monolayer MoS2 containing F_S substitutional defects at 8.6 nm⁻², recoil ejection of MoF from the surface, 10.65 eV recoil along the outward surface normal applied to MoF as a unit, bridging ligands included, 3 Mo-S, 2 Mo-F and 2 F-Mo surface bonds, Mo 1.90 Å beneath the topmost atom, 1.40 nm² supercell, T = 0 K, single MD trajectory, fragment taken as the kicked atoms with any ligands carried along, less any that detached
functional: r2SCAN molecular dynamics
retarding force on the leaving fragment at 140.5 fs: 1.44 eV/Å
retarding force on the leaving fragment at 172.87 fs: 1.87 eV/Å
retarding force on the leaving fragment at 215.37 fs: 0.58 eV/Å
retarding force on the leaving fragment at 260.43 fs: -0.27 eV/Å

chlorinated rutile TiO2(110), with 2.6 terminal Cl and 2.6 bridging Cl per nm², surface Ti atom (bonded to 5 O, and to Br of the adsorbate; 2.4 Å below the adsorbate-free surface's top heavy atom) beside reacted HBr (split into Br (on Ti) and H (on O)), areal coverage of 0.87 per square nanometer
functional: r2SCAN on r2SCAN+rVV10 geometries
remark: other products may be lower
Bader charge on Ti in the ground state: 2.25 e

InGaZnO4 quenched into the amorphous state at 270 K ps⁻¹, O atom (bonded to 1 In and 3 Zn; 3.70 Å from the defect) at an O vacancy with one H 4.0 Å away (charge -1; as H on metal; the missing O was bonded to 2 In and 1 Ga; the metals nearest to the vacant site are Zn at 1.7 Å, In at 2.0 Å, In at 2.5 Å, Zn at 3.0 Å and Ga at 3.5 Å)
functional: HSE06 on r2SCAN geometries
remark: such values missed their lab check; a learned potential made the glass; it may ionize in a larger cell; metals trap two of the electrons, and in HSE06 such forms are almost never as stable as charge +1
nuclear quadrupole coupling constant C_Q of ¹⁷O: 2.61 MHz

slab of Si0.5Ge0.5(100)-(2×1) with one Cl at each end of every surface dimer, recoil ejection of GeCl from the surface, surface-normal impulse toward the vacuum on all of GeCl, linked to the slab by 3 Ge–Si bonds, its Ge located 2.09 Å below the uppermost atom, 1.22 nm² cell at 0 K
functional: r2SCAN+rVV10 on r2SCAN geometries
remark: not checked against measurements
energy cost of removing a neutral GeCl group with both fragment and surface held rigid: 5.71 eV

the aqueous cleavage of the Mo-O bond of MoO2(OH)-OMoO2OH (a cluster model of MoO3) by NH3, 3 further explicit waters, etchant at 1 mol/L, a path on which the metal first binds the new group
functional: r2SCAN-D4/SMD//B3LYP-D4
remark: this method missed its lab check; the change with temperature is unreliable; B3LYP-D4 and ωB97M-V disagree, so the saddle may be misplaced; the metal has fewer neighbors than in many solids, so may react far more easily than its film; the metal may hold too few waters; ωB97M-V's barriers on metals are below measured ones; forms with a further bridge, which can be much lower, were left out
common logarithm of the transition-state theory (TST) rate per bond per second in 1 molar etchant at 80 °C: 1.2

amorphous ternary oxide containing indium and gallium in a mole ratio of 1 to 2, O atom (bonded to 2 In and 1 Ga; 2.67 Å from the defect) at interstitial H (charge -1; as H on metal; nearest metals Ga at 1.6 Å, In at 1.9 Å, Ga at 2.9 Å, Ga at 3.3 Å and In at 3.6 Å)
functional: DFT-r2SCAN
remark: not checked against measurements; a learned potential made the glass; usually not the lowest form at this charge; without the cell's charged background, about 0.2 eV higher per unit of positive charge; with the core hole its sign may differ
O 1s binding energy shift without final-state effects, relative to the O average in the defect-free film: -0.60 eV
O 1s binding energy shift in the initial-state approximation, relative to the same atom without the defect: -0.14 eV

NiSi (Pnma), carbon-oxygen complex with each atom occupying its own nickel vacancy in an off-centre position, MnP-type structure, 96-site supercell, pair separation 2.54 Å, ideal site separation 2.65 Å, 1 shared host neighbour(s), C coordinated by 4 Si, O coordinated by 3 Si
functional: PBEsol on rescaled r2SCAN geometries
remark: not checked against measurements; may include binding to the vacancies beside the guests; the interaction reaches far, so further shells and periodic images may matter
binding energy (positive for attraction): 1.263 eV

Ta (Im-3m), Bi on Ta's site at the 1/2⟨111⟩ 71° mixed dislocation, Burgers vector 1/2⟨111⟩, line along ⟨111⟩, glide plane (110), one defect per 8.5 Å of line
functional: r2SCAN on PBEsol geometries
remark: this method missed its lab check
defect–dislocation interaction energy, with attraction counted as positive: 0.31 eV

amorphous In-Ga-Zn oxide (In:Ga:Zn = 3:1:1), 11 O atoms (those within 4 Å of the defect) at an O vacancy (charge +2; the missing O was bonded to 2 In and 2 Zn; nearest metals Zn at 2.1 Å, In at 2.2 Å, In at 2.4 Å, Zn at 3.1 Å and In at 3.8 Å)
functional: DFT-r2SCAN
remark: not checked against measurements; a learned potential made the glass; without the cell's charged background, about 0.2 eV higher per unit of positive charge
mean O 1s ΔBE (initial state, same atoms, defective minus defect-free): 0.18 eV

a bilayer of H-WSeTe (Se-W-Te from the bottom) on H-WSeTe (Te-W-Se from the bottom) in AbA CbC stacking, sites lettered from the bottom, anions in capitals
functional: optB86b-vdW
remark: not checked against measurements
calculated bandgap: 0.9 eV

amorphous In-Ga-Zn oxide (In:Ga:Zn = 1:1:2), O atom (neighbours Ga at 1.86 Å (which has 4 O), Ga at 1.89 Å (3 O), Zn at 1.91 Å (4 O); 3.02 Å from the defect) at an O vacancy holding one H (charge 0; as H on metal; the missing O was bonded to 1 In, 1 Ga and 1 Zn; nearest metals In at 2.0 Å, Zn at 2.2 Å, Ga at 2.4 Å, Zn at 3.1 Å and Zn at 3.2 Å)
functional: HSE06 on r2SCAN geometries
remark: a learned potential made the glass; it may ionize in a larger cell; this form is never the stable one in HSE06
Ns↑ − Ns↓ in the atom's PAW sphere: 0.006 electrons
np↑ − np↓ within the atomic PAW sphere: 0.033 electrons

the reaction AlHBr2* → AlHBr* + Br* on Al-terminated D023-ZrAl3(110)
functional: harmonic transition-state theory on r2SCAN+rVV10//rev-vdW-DF2
remark: the same calculation in rev-vdW-DF2 missed its lab check on barriers
log10(k1/s⁻¹), forward step, T = 200 °C: 9.6
log10(k1/s⁻¹), forward step, T = 300 °C: 10.1
log10(k1/s⁻¹), forward step, T = 400 °C: 10.5
lg(k_rev/s⁻¹) at 300 °C, site-normalised, unit coverages: 11.4
base-10 logarithm of the reactive sticking coefficient at 300 °C: 0.0

NiAl (Pm-3m), vacancy-mediated migration of Cr, substitutional on the Ni site, paired with V_Ni
functional: DFT-r2SCAN
Bader charge of Cr in the lowest-energy configuration: -0.27 e
local magnetic moment on Cr in the most stable configuration: 2.94 μ_B
ΔV_rel (ground state): 2.4 Å3
nearest chromium-aluminum separation in the lowest-energy state: 2.56 Å
nearest chromium-nickel separation in the lowest-energy state: 2.80 Å

α-cristobalite SiO2(101) with 4.9 single silanols per nm², reaction O-Co(acac)2* + H2O → O-Co(OH)(acac)* + Hacac (co-reactant's ligand exchange; following O-H* + Co(acac)3 → O-Co(acac)2* + Hacac; the grafted Co is bonded to one O and one OH of the surface), 1.63 nm² cell
functional: rev-vdW-DF2//r2SCAN+rVV10
remark: not checked against measurements; a structure isn't fully relaxed
adsorption energy before reaction (negative if bound): -0.82 eV
energy of the separated products relative to the separated reactants, at the best site found: 1.38 eV
reaction energy from separated reactants to adsorbed products, before desorption: 0.12 eV

amorphous In-Ga-Zn oxide (In:Ga:Zn = 2:1:1), hydroxyl's O at interstitial H (charge +1)
functional: r2SCAN ΔSCF
remark: a learned potential made the glass; some sites aren't minima in HSE06; some sites include a lasting rearrangement of the glass
O 1s ΔBE spread (1σ over 33 sites): 0.37 eV

bare monoclinic HfO2(-111), Hf atom (in C4H12HfN2; bonded to 2 N, and to 3 O of the surface) of the adsorbed product of the step Hf(NMe2)3* → Hf(NMe2)2* + NMe2* (earlier: Hf(NMe2)4 dissociates at its bond to NMe2), coverage 0.76 per nm²
functional: PBEsol ΔSCF on r2SCAN+rVV10 geometries
remark: its lab check passed, but had no case like this; its calibration, in a metal, may not carry over; the product may have lower forms; less sure for a transition metal in a compound
EB(Hf 4f7/2) (adsorbate-free surface E_vac = 0, calibrated to one experimental line): 20.54 eV

an O vacancy near the interface of orthorhombic HfO2(100) on amorphous Al2O3, 5.8 Å into the orthorhombic HfO2 from interface 2, at a site bonded to 3 Hf
functional: DFT-HSE06
remark: one site in one model
net spin polarization N↑ − N↓ in charge state -1: 1 μ_B
nearest Hf–Hf spacing across the vacancy for q = -1: 3.38 Å
highest Hirshfeld atomic spin density, on Hf, q = -1: 0.28 μ_B

2H-MoS2 (P63/mmc) substitutionally doped with rhenium to 5.8×10²⁰ cm⁻³ (3.12% of the molybdenum sites), periodically doped bulk layered solid, neutral dopants, cell held at the pristine r2SCAN+rVV10 size and shape, no spin-orbit interaction
functional: r2SCAN on r2SCAN+rVV10 geometries
remark: not checked against measurements
Fermi level position above the conduction band edge of the undoped host in the rigid-band approximation (RBA) at the same electron count: 0.091 eV
electronic density of states at EF from the undoped band structure, rigidly filled with the same number of conduction electrons: 1.3e+22 per eV per cm³

the gas-phase dissociative ionization e⁻ + HfF(NMe2) → HfF + NMe2⁺ (rearranged) + 2 e⁻
functional: r2SCAN-D4//ωB97X-D3(BJ)
remark: not checked against measurements
reaction threshold energy from thermochemistry at 0 K: 9.67 eV

Janus monolayer PbGeSe2 of SnS type with Ge–Se in the top sublayer and Pb–Se in the bottom sublayer, concerted switching of the whole cell at fixed lattice vectors, s the path length through all atomic coordinates
functional: r2SCAN+rVV10
remark: not checked against measurements
cation off-centring along the armchair axis at path coordinate s = 0.11 Å: 0.33 Å
cation off-centring along the armchair axis at path coordinate s = 0.23 Å: 0.25 Å
cation off-centring along the armchair axis at path coordinate s = 0.34 Å: 0.17 Å
cation off-centring along the armchair axis at path coordinate s = 0.47 Å: 0.08 Å
cation off-centring along the armchair axis at path coordinate s = 0.57 Å: 0.00 Å
cation off-centring along the armchair axis at path coordinate s = 0.71 Å: -0.11 Å

AlN, complex of interstitial H and Zr substituting for Al (H_i–Zr_Al), charge 0, Cs symmetry, atom: the defect's H, with 2 Al, 1 Zr and 1 N as neighbours
functional: DFT-r2SCAN
highest local vibrational mode (LVM) frequency with only this atom allowed to move: 1846 cm-1
second-highest vibrational wavenumber from the single-atom partial Hessian (all other atoms frozen): 1441 cm-1
ν̃_E (softest axis, all other atoms fixed): 1254 cm-1

Langmuir–Hinshelwood step Co(CH2CHCH2)(CO)3* + H* → Co(CO)3* + CH3CHCH2* on H-precovered (8.1 H per nm²), Si-terminated CoSi2(111), cell cross-section 1.49 nm^2
functional: harmonic transition-state theory on rev-vdW-DF2
remark: this method missed its lab check on clean surfaces' barriers; the layer has a lower arrangement that the search missed; the barrier may be far too high, as the path may not begin at the reactant's lowest pose; only an estimate, as no saddle converged; may be too fast, as any rise to the separated fragments isn't counted
log10 of the forward rate constant in s⁻¹ at 200 °C, per site at unit coverages: -5.5
log10 of the forward rate constant in s⁻¹ at 300 °C, per site at unit coverages: -2.2
log10 of the forward rate constant in s⁻¹ at 400 °C, per site at unit coverages: 0.1

In2O3 (amorphous), H atom (of a hydroxyl; nearest O at 0.980 and 1.86 Å; its O has In at 2.22 Å (which has 5 O), In at 2.30 Å (6 O), In at 2.38 Å (6 O)) at interstitial H (charge +1; as a hydroxyl; nearest metals In at 2.4 Å, In at 2.6 Å, In at 2.7 Å, In at 2.9 Å and In at 3.0 Å)
functional: LAK on r2SCAN geometries
remark: such values missed their lab check, which had only other elements; a learned potential made the glass
NQCC C_Q for ²H: 0.250 MHz
asymmetry parameter of the nuclear quadrupole interaction: 0.01

beta-Si3N4, interstitial Rh (Rh_i), charge -2, spin 1/2, about C3h symmetry, nucleus: Si with 4 N at 1.73 to 1.75 Å, 3.08 Å from the atom with the most spin, mean of 6 alike
functional: PBEsol on HSE06 geometries
remark: this charge is never the stable one; the isotropic part lacks core polarization
isotropic part of the ²⁹Si hyperfine tensor: 2.39 MHz
axial component b of the ²⁹Si hyperfine tensor (A∥ = a + 2b): -0.33 MHz